LuRu4B4 [I41/acd, No. 142], interstitial hydrogen; DFT-r2SCAN; single-atom hydrogen binding energy in the host: -0.18 eV; volume change on inserting one H atom: 3.1 Å3; H-induced change in net cell magnetic moment (one atom added): 0.00 μ_B